Calculations on LaRh2Sn2 (P4/nmm) with DFT-r2SCAN yield a mass density of 8.86 g/cm^3, a cohesive energy E_c of 5.08 eV/atom and a density of states at the Fermi level of 0.63 per eV per atom. Calculations on Ti2TcGa (P4/mmm) with DFT-r2SCAN yield an enthalpy of formation of -0.62 eV/atom. Calculations on Y3Fe2B3O12 (Ia-3d) with r2SCAN+U yield a bulk modulus B_0 of 216 GPa. Calculations on K2NbClF6 (Fmm2) with the learned potential PET-MAD, at its own relaxed structure and not DFT's yield a mean atomic volume of the MLFF-optimized structure of 20.47 Å^3/atom, a MLFF-predicted E_form after MLFF relaxation of -3.158 eV/atom and a MLIP energy above competing phases (MLIP-relaxed structures) of 23 meV/atom. With the Hubbard-I limit (on PBEsol, with multiplets scaled as the lanthanides' are), we obtain for NpB2 (P6/mmm) a Hubbard-I f-ion valence of 4 and a Hubbard-I charge-transfer energy Δ_CT (filled bands → f shell) of 0.5 eV. With r2SCAN+U, we obtain for Fe2MoO6 (C2) a mass density of 3.19 g/cm^3 and an energy above the lowest-energy combination of other phases of 121 meV/atom. With DFT-r2SCAN, we obtain for NaLi2Mg3N3 (I-4m2) a mass density of 2.53 g/cm^3, an energy above the lowest-energy combination of other phases of 129 meV/atom and a cohesive energy E_c of 3.21 eV/atom. With DFT-PBE, we obtain for EuRh2Be3 (P6/mmm) a cell volume per atom of 14.3 Å^3/atom. Calculations on YbPdAs (P63/mmc) with DFT-PBE yield a net spin moment of 0.09 Bohr magnetons per atom. With DFT-r2SCAN, we obtain for HfTi2Cr3Ge3 (Amm2) a maximum local magnetic moment of 2.48 Bohr magnetons, a J_s of 0.46 T, an unsigned degree of spin polarisation at E_F of 8 % and a lowest energy among non-FM spin configurations, referenced to FM of 134 meV per magnetic atom. Calculations on NaMoS2 (C2/c) with DFT-HSE06 yield a computed minimum direct energy gap of 2.58 eV. With r2SCAN+U, we obtain for hexagonal Cs2NaFeF6 (R-3m) an enthalpy of formation of -2.96 eV/atom. With DFT-r2SCAN, we obtain for NaNb2O4 (Pmm2) an enthalpy of formation of -2.55 eV/atom. With DFT-HSE06, we obtain for Cs2PoCl6 (Fm-3m) a computed minimum direct energy gap of 4.26 eV. With DFT-r2SCAN, we obtain for Ca2MnCuSi2 (P4/nmm) an enthalpy of formation of -0.48 eV/atom. Calculations on MgZnBe2Se4 (I-4) with r2SCANh yield a computed minimum direct energy gap of 3.75 eV, a mass density of 4.28 g/cm^3 and an energy above the lowest-energy combination of other phases of 33 meV/atom. With r2SCAN+rVV10, we obtain for PbMgGe2O6 (P-3) a bulk modulus B_0 of 64 GPa. Calculations on CsAgO (Cmcm) with G0W0 from HSE06 yield a minimum direct energy gap E_g from HSE06-based G₀W₀ of 3.47 eV and an E_g^dir − E_g (HSE06+G0W0) of 0.09 eV. Calculations on LiMgMn6O8 (Fm-3m) with DFT-r2SCAN yield a net spin moment of 0.60 Bohr magnetons per atom. Calculations on Ti2FeSi2 (C2/m) with DFT-r2SCAN yield a cell volume per atom of 13.9 Å^3/atom. Calculations on Zr2IBr3 (P21/m) with DFT-HSE06 yield a computed minimum direct energy gap of 0.89 eV. With DFT-r2SCAN, we obtain for RbHgF3 (P4/mmm) a mass density of 6.46 g/cm^3, an energy above the lowest-energy combination of other phases of -26 meV/atom and a cohesive energy E_c of 2.94 eV/atom. Calculations on Cs2RbMnCl6 (P-1) with r2SCAN+rVV10 yield a computed minimum direct energy gap of 0.70 eV. Calculations on SrBe2(PO4)2 (P-3) with G0W0 from r2SCAN, before the exciton yield a computed fundamental gap from G0W0 without electron–hole interaction of 9.95 eV.